We ran DFT-r2SCAN on CGeHf2 (Imm2, orthorhombic) (remark: doubtful) and found that its average distance from the Ge site to its 2 nearest neighbors is 2.310 Å.